When the metathesis reaction CrO2Cl2 + SiH(CH3)3 → CrH(O)2Cl + SiCl(CH3)3 in the gas phase is calculated with ωB97M-V//ωB97X-D3(BJ), the Eckart κ(T) for the highest transition state at T = 100 °C is 1, the Eckart κ(T) for the highest transition state at T = 200 °C is 1, the Eckart κ(T) for the highest transition state at T = 300 °C is 1 and the Eckart κ(T) for the highest transition state at T = 400 °C is 1.